Calculated properties

According to DFT-PBEsol, MgInBi (space group #216) has a Voigt–Reuss–Hill shear modulus of 13.57 GPa, a polycrystalline Young's modulus (Hill) of 36.54 GPa, an elastic constant C11 of 69.63 GPa, an elastic constant C12 of 24.84 GPa, an elastic constant C44 of 9.58 GPa and a Voigt-Reuss-Hill Poisson ratio ν_VRH of 0.347.

According to PET-OMAD-S (machine-learned potential), Cu2PtNi (space group #47) has a Voigt–Reuss–Hill shear modulus of 60.15 GPa, a polycrystalline Young's modulus (Hill) of 163.4 GPa, a Voigt-Reuss-Hill Poisson ratio ν_VRH of 0.358, a polycrystalline P-wave velocity of 4.569 km s⁻¹, an aggregate shear-wave velocity V_S of 2.146 km s⁻¹ and a Debye characteristic temperature from elastic data of 313.2 K.

At the MACE-MPA-0 (machine-learned potential) level, CaAs2 (space group #11) shows a Voigt–Reuss–Hill shear modulus of 26.13 GPa, a polycrystalline Young's modulus (Hill) of 66.33 GPa, a Voigt-Reuss-Hill Poisson ratio ν_VRH of 0.270, a polycrystalline P-wave velocity of 4.250 km s⁻¹, an aggregate shear-wave velocity V_S of 2.387 km s⁻¹ and a Debye characteristic temperature from elastic data of 278.4 K.

At the PET-OMAD-S (machine-learned potential) level, chalcopyrite CuGaSe2 (space group I-42d) shows a Voigt–Reuss–Hill shear modulus of 27.33 GPa, a polycrystalline Young's modulus (Hill) of 72.18 GPa, an elastic constant C11 of 88.78 GPa, an elastic constant C12 of 56.21 GPa, an elastic constant C13 of 56.06 GPa and an elastic constant C33 of 88.42 GPa.

According to PET-MAD-S 1.6 (machine-learned potential), Zr4GeSi (space group I422) has a Voigt–Reuss–Hill shear modulus of 69.85 GPa, a polycrystalline Young's modulus (Hill) of 173.3 GPa, an elastic constant C11 of 191.2 GPa, an elastic constant C12 of 72.24 GPa, an elastic constant C13 of 70.51 GPa and an elastic constant C33 of 193.4 GPa.

According to PET-OMat-S (machine-learned potential), Pt2AgB (space group #160) has a Voigt–Reuss–Hill shear modulus of 27.41 GPa, a polycrystalline Young's modulus (Hill) of 77.18 GPa, an elastic constant C11 of 154.8 GPa, an elastic constant C12 of 120.0 GPa, an elastic constant C13 of 130.8 GPa and an elastic constant C33 of 205.5 GPa.

According to PET-OMAD-S (machine-learned potential), GaAl5P6 (space group Pmm2) has a Voigt–Reuss–Hill shear modulus of 42.94 GPa, a polycrystalline Young's modulus (Hill) of 109.7 GPa, a Voigt-Reuss-Hill Poisson ratio ν_VRH of 0.277, a Vickers hardness (empirical model) of 6.484 GPa, a polycrystalline P-wave velocity of 7.255 km s⁻¹ and an aggregate shear-wave velocity V_S of 4.027 km s⁻¹.

According to PET-MAD-S 1.6 (machine-learned potential), BaPdAu2 (space group R-3m) has a Voigt–Reuss–Hill shear modulus of 21.33 GPa, a polycrystalline Young's modulus (Hill) of 57.09 GPa, an elastic constant C11 of 116.5 GPa, an elastic constant C12 of 56.63 GPa, an elastic constant C13 of 24.71 GPa and an elastic constant C33 of 95.48 GPa.

According to PET-MAD-S 1.6 (machine-learned potential), Ga3Al2N2As3 (space group #119) has a Voigt–Reuss–Hill shear modulus of 56.49 GPa, a polycrystalline Young's modulus (Hill) of 142.3 GPa, an elastic constant C11 of 182.6 GPa, an elastic constant C12 of 44.21 GPa, an elastic constant C13 of 72.24 GPa and an elastic constant C33 of 146.3 GPa.

At the PET-OMat-S (machine-learned potential) level, Hf4LiCu (space group #65) shows a Voigt–Reuss–Hill shear modulus of 41.04 GPa, a polycrystalline Young's modulus (Hill) of 106.2 GPa, a Voigt-Reuss-Hill Poisson ratio ν_VRH of 0.294, a polycrystalline P-wave velocity of 3.530 km s⁻¹, an aggregate shear-wave velocity V_S of 1.908 km s⁻¹ and a Debye characteristic temperature from elastic data of 236.5 K.

At the PET-OMAD-S (machine-learned potential) level, Cd5SSe2Te2 (space group #160) shows a Voigt–Reuss–Hill shear modulus of 23.94 GPa, a polycrystalline Young's modulus (Hill) of 63.63 GPa, an elastic constant C11 of 90.72 GPa, an elastic constant C12 of 43.11 GPa, an elastic constant C13 of 51.03 GPa and an elastic constant C33 of 85.96 GPa.

At the MACE-MPA-0 (machine-learned potential) level, ordered Ta1.5Nb0.5Ni (space group #38) shows a Voigt–Reuss–Hill shear modulus of 32.17 GPa, a polycrystalline Young's modulus (Hill) of 91.13 GPa, an ω_max(Γ) of the simulation cell of 143.5 1/cm, a Voigt-Reuss-Hill Poisson ratio ν_VRH of 0.416, a polycrystalline P-wave velocity of 4.109 km s⁻¹ and an aggregate shear-wave velocity V_S of 1.555 km s⁻¹.

According to MACE-MPA-0 (machine-learned potential), Sc4As3Te (space group #65) has a Voigt–Reuss–Hill shear modulus of 54.44 GPa, a polycrystalline Young's modulus (Hill) of 132.2 GPa, a Voigt-Reuss-Hill Poisson ratio ν_VRH of 0.214, a polycrystalline P-wave velocity of 5.437 km s⁻¹, an aggregate shear-wave velocity V_S of 3.278 km s⁻¹ and a Debye characteristic temperature from elastic data of 386.2 K.

At the PET-OMAD-S (machine-learned potential) level, AuGeAs (space group #156) shows a Voigt–Reuss–Hill shear modulus of 27.32 GPa, a polycrystalline Young's modulus (Hill) of 74.90 GPa, an elastic constant C11 of 125.4 GPa, an elastic constant C12 of 68.69 GPa, an elastic constant C13 of 90.60 GPa and an elastic constant C33 of 123.6 GPa.

At the PET-MAD-S 1.6 (machine-learned potential) level, Ge4S7Te (space group R3m) shows a Voigt–Reuss–Hill shear modulus of 26.98 GPa, a polycrystalline Young's modulus (Hill) of 69.56 GPa, an elastic constant C11 of 90.06 GPa, an elastic constant C12 of 32.24 GPa, an elastic constant C13 of 34.33 GPa and an elastic constant C33 of 115.8 GPa.

According to PET-OMat-S (machine-learned potential), LiNbSeO6 (space group #146) has a Voigt–Reuss–Hill shear modulus of 96.74 GPa, a polycrystalline Young's modulus (Hill) of 229.2 GPa, an elastic constant C11 of 230.2 GPa, an elastic constant C12 of 30.02 GPa, an elastic constant C13 of 80.79 GPa and an elastic constant C33 of 260.8 GPa.

According to PET-OMat-S (machine-learned potential), LaSc2Mg3 (space group #123) (remark: doubtful: it relaxed to a cell whose proportions differ from the given one's by over 8%) has a Voigt–Reuss–Hill shear modulus of 17.27 GPa, a polycrystalline Young's modulus (Hill) of 45.43 GPa, an elastic constant C11 of 46.58 GPa, an elastic constant C12 of 38.26 GPa, an elastic constant C13 of 38.27 GPa and an elastic constant C33 of 45.78 GPa.

According to PET-OMat-S (machine-learned potential), ZrZnBi (space group #139) has a Voigt–Reuss–Hill shear modulus of 25.42 GPa, a polycrystalline Young's modulus (Hill) of 66.99 GPa, an elastic constant C11 of 81.05 GPa, an elastic constant C12 of 51.43 GPa, an elastic constant C13 of 46.30 GPa and an elastic constant C33 of 103.4 GPa.

According to DFT-PBEsol, CsRb2InBr2Cl2 (space group #10) has a Voigt–Reuss–Hill shear modulus of 6.78 GPa, a polycrystalline Young's modulus (Hill) of 17.83 GPa, an ω_max(Γ) of the simulation cell of 125.2 1/cm, a Voigt-Reuss-Hill Poisson ratio ν_VRH of 0.314, a polycrystalline P-wave velocity of 2.662 km s⁻¹ and an aggregate shear-wave velocity V_S of 1.385 km s⁻¹.

According to PET-OMAD-S (machine-learned potential), CuCd2GaS4 (space group #82) has a Voigt–Reuss–Hill shear modulus of 24.06 GPa, a polycrystalline Young's modulus (Hill) of 64.80 GPa, an elastic constant C11 of 90.98 GPa, an elastic constant C12 of 62.12 GPa, an elastic constant C13 of 60.64 GPa and an elastic constant C33 of 85.83 GPa.

At the rVV10 level, TaZrS3Te (space group #156) shows a Voigt–Reuss–Hill shear modulus of 19.94 GPa, a polycrystalline Young's modulus (Hill) of 52.21 GPa, an elastic constant C11 of 137.0 GPa, an elastic constant C12 of 48.49 GPa, an elastic constant C13 of 12.73 GPa and an elastic constant C33 of 51.06 GPa.

According to EAM (force field), MoCu2 (space group #191) has a Voigt–Reuss–Hill shear modulus of 41.85 GPa, a polycrystalline Young's modulus (Hill) of 111.5 GPa, an elastic constant C11 of 192.6 GPa, an elastic constant C12 of 81.67 GPa, an elastic constant C13 of 52.89 GPa and an elastic constant C33 of 239.0 GPa.

At the DFT-r2SCAN level, SrLuO4 (space group #8) shows a Voigt–Reuss–Hill shear modulus of 18.66 GPa, a polycrystalline Young's modulus (Hill) of 52.43 GPa, a Voigt-Reuss-Hill Poisson ratio ν_VRH of 0.405, a polycrystalline P-wave velocity of 4.278 km s⁻¹, an aggregate shear-wave velocity V_S of 1.709 km s⁻¹ and a Debye characteristic temperature from elastic data of 238.3 K.

At the Stillinger-Weber (force field) level, HgZn5Se6 (space group P3m1) shows a Voigt–Reuss–Hill shear modulus of 25.70 GPa, a polycrystalline Young's modulus (Hill) of 67.71 GPa, an elastic constant C11 of 102.5 GPa, an elastic constant C12 of 46.62 GPa, an elastic constant C13 of 40.68 GPa and an elastic constant C33 of 95.80 GPa.